Calculated properties

When Ruddlesden-Popper Ba2SnO4 (stress-free, space group I4/mmm, the ideal Ruddlesden-Popper cell's axes a ≤ b, single domain at 0 K and fixed strain) is calculated with LDA (remark: not checked against measurements), the large-signal permittivity along b over ±1 MV/cm is 21.0, the induced dielectric polarization P$_{ind}$ (E ∥ b, 1 MV/cm) is 1.77 μC cm⁻² and the stored energy density ∫E dP from 0 to 1 MV/cm along b is 0.88 J/cm³.

When Al-substituted perovskite SrHfO$_3$ (1 Al_Hf + 1 H_i per 8 f.u.) (most stable configuration found, fully relaxed, P1 symmetry, pseudocubic a ≤ b ≤ c, clamped single-domain values at 0 K) is calculated with LDA (remark: not checked against measurements; the cell is polar, so this may be a frozen ferroelectric's response), the ε$_r$ along c between E = −1 and +1 MV/cm is 33.2, the dielectric polarization induced by a c-axis bias of 1 MV/cm of the stiffer polarity is 2.85 μC cm⁻², the dielectric energy density at 1 MV/cm along the stiffer of the ±c directions is 1.42 J/cm³, the dielectric polarization induced by a c-axis bias of 1 MV/cm of the softer polarity is 2.86 μC cm⁻² and the electrostatic energy density stored under a field of 1 MV/cm applied in the softer sense of the c axis is 1.43 J/cm³.